Formula	Space group	Functional	Volume [Å3/atom]
monoclinic Ti2V4Zn3N3	C2/c	r2SCAN	11.8
SmMoO4Br	P-1	r2SCAN	18.4
monoclinic Li4TiOsO6	C2	r2SCAN	8.9
SrFePdP	P4/nmm	r2SCAN	19.7
NiPd6Zn2	P42/mnm	r2SCAN	14.1
CoCl2·6H2O	C2/m	r2SCAN+U+rVV10	9.2
monoclinic Tl3Ag2PaSe6	C2/m	r2SCAN+rVV10	26.5
cubic TiPtCu4	F-43m	r2SCAN	12.7
SrLaAg2	Amm2	r2SCAN	29.9
NaLaIn2Cl6	R3	r2SCAN+rVV10	30.4
triclinic C32H28Br2CuN4	P-1	r2SCAN+rVV10	9.8
tetragonal Hf5Mn4Ga	P4/mmm	r2SCAN	16.8